According to GGA-PBEsol, 6-atom Fe cluster on the Ti(0001) surface (lowest-energy 3D or upright configuration) (remark: includes a change of the slab's own moment; the program warned about an electronic state; the slab's magnetism may be an artefact; its magnetic state differs between methods) has a min. d(Fe–Fe), intracluster of 2.33 Å, a shortest bond length to surface Ti of 2.25 Å, a net spin magnetisation of the cluster by Hirshfeld partitioning of 11.9 μB and an adhesion energy of the cluster to the support, without cluster relaxation energy (positive = attractive) of 15.58 eV.

At the r2SCAN+rVV10 level, a 3-atom Fe cluster on TiN(111) terminated by a complete F layer at the positions of the next N layer (lowest-energy 3D or upright configuration) (remark: an idealized termination) shows a min. d(Fe–Fe), intracluster of 2.19 Å, a shortest bond length to surface F of 2.07 Å, a net Bader charge of the cluster of 0.90 e, a net spin magnetisation of the cluster by Hirshfeld partitioning of 8.9 μB and an adhesion energy of the cluster to the support, without cluster relaxation energy (positive = attractive) of 0.69 eV.

According to r2SCAN+rVV10, Fe 5-atom cluster on α-cristobalite SiO2(101) with 4.9 F per square nanometre (lowest-energy 3D or upright configuration) has a min. d(Fe–Fe), intracluster of 2.27 Å, a shortest bond length to surface O of 2.04 Å, a net Bader charge of the cluster of 0.95 e, a net spin magnetisation of the cluster by Hirshfeld partitioning of 15.9 μB and an adhesion energy of the cluster to the support, without cluster relaxation energy (positive = attractive) of 1.01 eV.

At the r2SCAN+rVV10 level, a 5-atom Fe cluster on hydroxylated monoclinic HfO2(-111), with 2.3 terminal OH and 2.3 bridging OH per nm² (lowest-energy 3D or upright configuration) shows a min. d(Fe–Fe), intracluster of 2.26 Å, a shortest bond length to surface O of 2.00 Å, a net Bader charge of the cluster of 0.72 e, a net spin magnetisation of the cluster by Hirshfeld partitioning of 14.5 μB and an adhesion energy of the cluster to the support, without cluster relaxation energy (positive = attractive) of 4.42 eV.